formula  space group  case  functional  remark  result
NiAgCu2In2  P3m1  (11-20) surface, 8.8 Å film  hybrid DFT (HSE06)  -  DOS within ~0.2 eV of EF 0.342 states/eV per atom
tetragonal RuRh2Pt  I-4m2, tetragonal  -  DFT-PBEsol  -  DOS within ~0.2 eV of EF 1.180 states/eV per atom; average vF 4.482 10⁵ m/s; Hill-averaged shear modulus GH 179.2 GPa; VRH Young's modulus 450.4 GPa; stiffness matrix element C11 489.6 GPa; stiffness matrix element C12 216.7 GPa
rhombohedral Ru2Ni3Cu2  R-3m, rhombohedral  -  r2SCAN+rVV10  -  DOS within ~0.2 eV of EF 1.012 states/eV per atom; spin polarisation near the Fermi level -38.45 %; maximum atom-resolved spin moment 0.830 μ_B
cubic CaIrP(0 0 1) slab  P2_13, cubic  12.3 Å slab  HSE12s  -  DOS within ~0.2 eV of EF 0.399 states/eV per atom
monoclinic Pt2Pd2Ni5(1 0 0) slab  C2/m, monoclinic  10.4 Å slab  hybrid DFT (HSE06)  -  DOS within ~0.2 eV of EF 0.291 states/eV per atom; spin polarisation near the Fermi level -30.30 %; maximum atom-resolved spin moment 1.288 μ_B
orthorhombic LaTe2S  Cmcm, orthorhombic  -  optB88-vdW  -  DOS within ~0.2 eV of EF 0.177 states/eV per atom
monoclinic La2Rh2In3(1 0 0) slab  C2/m, monoclinic  14.1 Å slab  N12  -  DOS within ~0.2 eV of EF 0.793 states/eV per atom
CoNiSi  Pnma  (001) surface, 3.5 Å film  hybrid DFT (HSE06)  -  DOS within ~0.2 eV of EF 0.317 states/eV per atom; spin polarisation near the Fermi level -7.35 %; maximum atom-resolved spin moment 1.861 μ_B
C54 TiSi2  -  -  DFT (LDA)  -  DOS within ~0.2 eV of EF 0.375 states/eV per atom
Zr2Si  I4/mmm  (100) surface, 3.9 Å film  SG4  -  DOS within ~0.2 eV of EF 1.391 states/eV per atom
Sr2Pt3Zn6  -  (10-10) film, about 13 Å thick (on the ordered crystal's own axes), with Au for the outermost Pt  DFT-PBEsol  -  DOS within ~0.2 eV of EF 0.428 states/eV per atom
tetragonal Mo2Pd3(1 0 1) slab  I4/mmm, tetragonal  8.1 Å slab  DFT (r2SCAN)  -  DOS within ~0.2 eV of EF 0.981 states/eV per atom
Zr4PtCu  I422  -  rev-vdW-DF2  -  DOS within ~0.2 eV of EF 1.063 states/eV per atom
cubic ZrRhCuIn  F-43m, cubic  -  r2SCAN+D3(BJ)  -  DOS within ~0.2 eV of EF 0.664 states/eV per atom; average vF 3.788 10⁵ m/s
MgRhCoSi  F-43m  -  hybrid DFT (HSE06)  -  DOS within ~0.2 eV of EF 0.203 states/eV per atom; average vF 5.243 10⁵ m/s
Nb3Au2  -  (110) film, ~10 Å thick, outermost Nb replaced by V  hybrid DFT (HSE06)  -  DOS within ~0.2 eV of EF 0.523 states/eV per atom
tetragonal Nb4AlB(1 0 1) slab  P4/mcc, tetragonal  7.7 Å slab  hybrid DFT (HSE06)  -  DOS within ~0.2 eV of EF 0.494 states/eV per atom
Sc5RhGa4  P4/mmm  (101) surface, 12.9 Å film  hybrid DFT (HSE06)  doubtful  DOS within ~0.2 eV of EF 0.325 states/eV per atom
Pd5Ni  R32  -  r2SCAN+rVV10  -  DOS within ~0.2 eV of EF 1.194 states/eV per atom; spin polarisation near the Fermi level -66.82 %; maximum atom-resolved spin moment 1.195 μ_B
TiNbSi4  C2/m  (001) surface, 14.3 Å film  HSEsol  -  DOS within ~0.2 eV of EF 0.364 states/eV per atom
tetragonal La2Sc2Ge2N(1 0 0) slab  I4/mmm, tetragonal  8.7 Å slab  hybrid DFT (HSE06)  -  DOS within ~0.2 eV of EF 0.480 states/eV per atom
monoclinic Au4Ag3Sn2(1 0 0) slab  C2/m, monoclinic  8.7 Å slab  hybrid DFT (HSE06)  doubtful: the cells may differ in a second way, such as a distortion that only some of them made, so their differences needn't come from the stated change  DOS within ~0.2 eV of EF 0.230 states/eV per atom
tetragonal LaNi2SnP(1 0 0) slab  P4/nmm, tetragonal  8.5 Å slab  vdW-DF-cx  -  DOS within ~0.2 eV of EF 0.726 states/eV per atom
Ag6InAl  R-3  (11-20) surface, 7.6 Å film  DFT (r2SCAN)  -  DOS within ~0.2 eV of EF 0.327 states/eV per atom